| Formula | Symmetry | Case | Functional | Remark | Result |
|---|---|---|---|---|---|
| a-GaZnO (Ga:Zn = 5:1) | - | O atom (bonded to 3 Ga at 1.80 to 2.07 Å), no defects, quench #5 | r²SCAN with semicore states | such values missed their lab check; a learned potential made the glass | electric quadrupole coupling constant C_Q of the O-17 nucleus 4.83 MHz |
| α-Ga2O3 | R-3c | interstitial F, charge -1, no free-carrier scattering, 1e20 defects/cm³, averaged over directions | PBEsol (partly with r²SCAN force constants) + T-matrix and Boltzmann transport | the same calculation in r2SCAN missed its lab check on dopants that give free carriers; the defect's scattering is probably a little low | suppression of the phonon thermal conductivity at room temperature 6.8 %; 1/κ_defective − 1/κ_pristine at room temperature 4.8 m K/kW |
| Ni on the Al site at the coincidence interface between Al3Sc(111) and O-terminated α-quartz SiO2(0001) | - | substituting on the most open Al site, one solute atom per 0.87 nm², matched at 3:4 surface cells, rotated by 30°, SiO2 strained by 1.7% and 1.7% | r²SCAN | not checked against measurements; an idealized interface, with no sites tried inside the SiO2; the partner has distorted; a lower structure may exist | segregation energy relative to a substitutional site in bulk Al3Sc (negative = favorable segregation) 0.54 eV |
| hafnon (hafnium silicate) | - | vacancy on the hafnium sublattice neighboring a silicon-on-hafnium antisite, charge 0, spin 1, about C1 symmetry, nucleus: Si with 4 O at 1.61 to 1.70 Å, 1.7 Å from the atom with the most spin | r²SCAN on HSE06 geometries | - | local spin population from Voronoi analysis -0.009 electrons |
| bare monoclinic ZrO2(001) | - | ordered monolayer of the sulfonic acid C8H18O3S (R-SO3H → RSO3* + H*, R = octyl, H* on a surface anion), 3.73 molecules per nm², 1 per cell | rev-vdW-DF2 | - | no. of gauche bonds in tails 0 per cell; number of adsorbate–surface bonds averaged over the molecules 3 per molecule; average O–Zr bond length (molecule–surface) 2.39 Å |
| amorphous 10:1:1 indium-gallium-zinc oxide | - | O atom (bonded to 2 In and 2 Zn; 3.00 Å from the defect) at interstitial H (charge -1; as a hydroxyl; nearest metals In at 2.7 Å, In at 2.8 Å, Zn at 2.9 Å, In at 3.2 Å and In at 3.3 Å) | HSE06 on r²SCAN geometries | such values missed their lab check; a learned potential made the glass; it may ionize in a larger cell; metals trap two of the electrons, and in HSE06 such forms are almost never as stable as charge +1 | electric quadrupole coupling constant C_Q of the O-17 nucleus 1.69 MHz |
| a single Pt adatom on Ru(10-10) | - | - | GGA-PBEsol | the same calculation in r2SCAN+rVV10 missed its lab check on metal adatoms | adatom adsorption energy E_ads (gas-phase atom as zero, negative if bound) -6.534 eV |
| HZO | Pc | tantalum incorporated on the hafnium sublattice neighboring scandium incorporated on the hafnium sublattice, polar orthorhombic phase, Hf and Zr in alternate (001) planes, charge -1, spin 1/2, about C1 symmetry, nucleus: O with 1 Ta at 2.05 Å, 2 Zr at 2.10 to 2.20 Å and 1 Sc at 2.39 Å, 2.05 Å from the atom with the most spin | r²SCAN on HSE06 geometries | - | e²qQ/h for ¹⁷O -1.36 MHz; local spin population from Voronoi analysis 0.022 electrons |
| β-Si3N4(0001) with 6.0 NH2 and 6.0 NH per nm² | - | band of the Si-N stretch of NH2 bonded to Si (one mode per cell) at the reacting site before the step N-MoCl4* + NH3 → N-MoCl3(NH2)* + HCl (earlier: MoCl5 binds at N-H and loses Cl as HCl; one surface proton had also moved), 1.5 nm² cell | GGA-PBEsol | - | average length of the stretching bonds 1.703 Å |
| tetragonal Al3Os2 | I4/mmm | suspended 0.44 nm diameter [110]-oriented nanowire, Al3Os2 per period, 5 atoms in total | RPBE on rescaled r²SCAN geometries | partly reconstructed from the ideal cut | maximum atomic magnetic moment 0.16 μB; algebraically smallest magnetic moment on any atom (largest moment defined as positive) 0.03 μB; Σμ_i over all atoms in the 5-atom cell 0.32 μB |
| aqueous deprotonation reaction [Ba(OH)(H2O)7]⁺ → [Ba(OH)2(H2O)6] + H⁺ | - | - | PBE0-D3(BJ)/SMD//B3LYP-D4 with no outer waters and a literature proton hydration energy | the same calculation in ωB97M-V/SMD missed its lab check; the method's mean absolute error on like measurements is 4.1 log units | −log₁₀ Ka (T = 25 °C) 17.0 |
| O vacancy–N complex near the amorphous Al2O3/bixbyite In2O3(001) interface | - | site in bixbyite In2O3, depth 7.3 Å, origin at interface 1 | TASK | one site in one model; shallow levels aren't counted; the defect moves or rebonds away from this site | ground-state defect charge q for εF at the valence-band maximum of In2O3 (bixbyite) 4 e |
| H-covered Ge(001)-2×1 | - | reaction Si2H6(g) + H* → SiH3* + SiH4(g) (exchange with a surface group; the molecule's Si atom gives one of its own H atoms to the leaving group, and takes the surface's) at a surface Sn atom next to Ge, 2.56 nm² cell | r²SCAN+rVV10 | - | d(Si–Sn) at the TS (bond formed) 3.35 Å; distance between Si and H at the transition state, the shorter of two bonds the reaction forms 1.60 Å; TS bond distance Si-H, longer of the two bonds formed in the reaction 2.46 Å; d(Si–Si) at the TS (bond cleaved) 2.53 Å; R(Si-H) in the transition-state geometry, bond broken 1.75 Å; R(Sn-H) in the transition-state geometry, bond broken 1.74 Å |
| amorphous In-Ga oxide (In:Ga = 1:1) | - | O atom (bonded to 2 In and 2 Ga; 2.67 Å from the defect) at an O vacancy holding two H (charge 0; as two H on metals; the missing O was bonded to 3 Ga; nearest metals Ga at 1.6 Å, Ga at 2.1 Å, Ga at 2.4 Å, In at 3.3 Å and Ga at 3.4 Å) | LAK on r²SCAN geometries | such values missed their lab check; a learned potential made the glass; includes a lasting rearrangement of the glass | electric quadrupole coupling constant C_Q of the O-17 nucleus 2.69 MHz |
| a single Cu adatom at an A step (with a square microfacet) of Hf(0001) | - | - | RPBE | the same calculation in r2SCAN+rVV10 missed its lab check on metal adatoms; the slab's magnetism may be an artefact | adatom adsorption energy at the lower step edge, referenced to the isolated atom (negative if bound) -3.604 eV |
| reaction Rh(EtCp)(chd)(g) + 7/2 N2H4(g) → Rh(s) + C6H6(g) + 7 HCN(g) + 9 H2(g) | - | chd: 1,3-cyclohexadiene | ωB97M-V with measured sublimation enthalpies | this method missed its lab check | reaction enthalpy ΔH at T = 298 K 5.64 eV |
| germanium | - | antimony–vacancy pair, at the measured lattice, charge -2, spin 1/2, about Cs symmetry, nucleus: Ge with 4 Ge at 2.46 to 2.53 Å, 2.53 Å from the atom with the most spin, mean of 2 alike | DD-PBE0 on HSE06 geometries | probably depends on the cell's size | local spin population from Voronoi analysis 0.054 electrons |
| cubic boron arsenide(110) | F-43m | 18.6 Å thick slab, relaxed (1×1) surface cell, cleaved between planes 1.69 Å apart, both surfaces terminated by B and As, topmost As atom | r²SCAN | - | outward relaxation relative to the bulk-terminated position 0.17 Å; in-plane shift Δr∥ from the bulk lattice site 0.09 Å; partial charge from Bader analysis -0.14 e; minimum As-B distance 2.037 Å |
| alpha-alumina | R-3c | lanthanum incorporated on the aluminum sublattice neighboring lanthanum incorporated on the aluminum sublattice, charge 0, atom: Al with 6 O at 1.83 to 2.12 Å, 4.7 Å from the defect | PBEsol ΔSCF on r²SCAN geometries | such values missed their lab check, which had only other elements | Al 2p core-level shift relative to the perfect crystal 0.26 eV |
| gaseous Ni(O2CH)2 | - | name: bis(formato)nickel | G0W0@ωB97X-D3(BJ)//ωB97X-D3(BJ) | not checked against measurements; a ground state's spin is unsure | electron binding energy of occupied level 19, numbered downward from the highest with degenerate levels taken together 16.9 eV; electron binding energy of occupied level 20, numbered downward from the highest with degenerate levels taken together 17.1 eV; electron binding energy of occupied level 21, numbered downward from the highest with degenerate levels taken together 17.4 eV; electron binding energy of occupied level 22, numbered downward from the highest with degenerate levels taken together 17.5 eV; electron binding energy of occupied level 23, numbered downward from the highest with degenerate levels taken together 17.6 eV; electron binding energy of occupied level 24, numbered downward from the highest with degenerate levels taken together 20.8 eV |
| aluminum nitride | - | vacancy on the aluminum sublattice neighboring hafnium incorporated on the aluminum sublattice, charge state +1, total spin 3/2, point group approx. Cs | r²SCAN on HSE06 geometries | the ground state is unsure | total spin population on the Al atoms 0.01 electrons; total spin population on the Hf atoms 0.00 electrons; total spin population on the N atoms 2.99 electrons |
| a-InGaO (In:Ga = 1:2) | - | Ga atom (bonded to 5 O at 1.86 to 2.12 Å), no defects, quench #4 | r²SCAN with semicore states | such values missed their lab check; a learned potential made the glass | ⁷¹Ga quadrupolar coupling constant C_Q -26.1 MHz |
| silicon | - | substitutional nitrogen impurity neighboring a substitutional germanium impurity, μ_tot(q = 0) = 1 μB, μ_tot(q = -1) = 0 μB | r²SCAN | such values missed their lab check | photoluminescence linewidth at 0 K for recombination of a valence-band hole with the defect in charge state -1 0.17 eV |
| dimerized Si0.5Ge0.5(100)-(2×1) with all dimer atoms singly capped by hydrogen | - | etch step (*Ge)(*Si)(*SiH)GeH + HCl(g) → (*Ge)(*Si)GeHCl + *SiH2 (HCl breaking the Ge-Si dimer bond), reacting Ge (pre-reaction bonds Ge–H 1.54, Ge–Si 2.40/2.46, Ge–Ge 2.44 Å), 2.46 Å bond broken, 1.22 nm² slab cell | transition-state theory on RPBE//r²SCAN+rVV10 | r2SCAN+rVV10 missed its lab check on barriers; a lower path may exist; one random arrangement of the alloy | log10 of the elementary-step rate per free surface site in s⁻¹ from the gas at p = 1 Torr and T = 25 °C -24.4; log10 of the elementary-step rate per free surface site in s⁻¹ from the gas at p = 1 Torr and T = 250 °C -12.6; log10 of the elementary-step rate per free surface site in s⁻¹ from the gas at p = 1 Torr and T = 600 °C -6.1 |